Computed values

formula	space group	functional	remark	average electron effective mass [m0]
S (sulfur)	#14	r²SCAN+D3(BJ)	doubtful	0.84
Pb2Lu2O5	P4/mmm	HSE06	-	0.29